DFT results

r²SCAN+rVV10 run on CuH2F4 (P21/c, no. 14) finished: density = 3.59 g/cm³, energy above competing phases = 33 meV/atom, cohesive energy = 3.49 eV/atom
r²SCAN run on LuFe2P2 (I4/mmm, no. 139) finished: density = 8.81 g/cm³, energy above competing phases = 49 meV/atom, cohesive energy = 4.95 eV/atom, states at Fermi level = 0.38 per eV per atom
r²SCAN run on Au2Ti4N3 (P-3m1) finished: density = 9.56 g/cm³, energy above competing phases = 31 meV/atom, cohesive energy = 5.86 eV/atom, states at Fermi level = 0.56 per eV per atom
r²SCAN+rVV10 run on NaCrS2 (Fd-3m) finished: density = 3.33 g/cm³, energy above competing phases = 29 meV/atom, cohesive energy = 4.01 eV/atom [experiment: NaCrS2 (caswellsilverite, R-3m): density = 3.3 g/cm³ (calculated from cell, X-ray)]
r²SCAN+rVV10 run on BaCaHgAs2 (I-4m2) finished: density = 6.28 g/cm³, cohesive energy = 3.27 eV/atom, states at Fermi level = 0.003 per eV per atom
PBE run on MgBr2·2H2O (C2/m, no. 12) finished: density = 2.52 g/cm³, cohesive energy = 3.41 eV/atom
r²SCAN+rVV10 run on Sr(OH)2·2H2O (Cm, no. 8) finished: density = 2.36 g/cm³, energy above competing phases = 92 meV/atom, cohesive energy = 3.91 eV/atom
PBE run on SrBeF4 (I41/a, no. 88) finished: density = 3.74 g/cm³, cohesive energy = 5.27 eV/atom
r²SCAN+D4 run on ZnGeI4 (Pm, no. 6) finished: density = 4.68 g/cm³, energy above competing phases = 42 meV/atom
r²SCAN run on BaNi3In5 (P6/mmm, no. 191) finished: density = 7.09 g/cm³, energy above competing phases = 24 meV/atom, cohesive energy = 3.45 eV/atom, states at Fermi level = 0.45 per eV per atom
r²SCAN+D4 run on TiTeSe (P3m1, no. 156) finished: density = 5.61 g/cm³, energy above competing phases = -9 meV/atom, states at Fermi level = 0.33 per eV per atom [experiment: TiTeSe (CdI2 type, P-3m1): density = 5.79 g/cm³ (X-ray diffraction)]
PBE run on Be5W2N6 (P3m1, no. 156) finished: density = 7.77 g/cm³, cohesive energy = 6.02 eV/atom
r²SCAN+rVV10 run on Cs2K4TlP3 (P1, no. 1) finished: density = 3.41 g/cm³, energy above competing phases = 44 meV/atom, cohesive energy = 2.21 eV/atom
r²SCAN+U+rVV10 run on Mn2O3 (C2/c) finished: density = 5.07 g/cm³ [experiment: Mn2O3 (bixbyite, Tl2O3 type, Ia-3): density = 5.032 g/cm³ (298 K, X-ray density)]
r²SCAN+rVV10 run on AlSiTe3 (P-31m, no. 162) finished: density = 4.97 g/cm³, energy above competing phases = -25 meV/atom, cohesive energy = 3.52 eV/atom
r²SCAN run on Sr2MnMoO6 (P21/c, no. 14) finished: density = 5.53 g/cm³, energy above competing phases = -7 meV/atom, cohesive energy = 5.63 eV/atom [experiment: Sr2MnMoO6 ((NH4)3FeF6 type, Fm-3m): density = 5.516 g/cm³ (X-ray density)]